Simulation summary

r2SCAN+D4 gives Si2N2H3Cl13 (space group P1) a formation enthalpy of -0.76 eV/atom.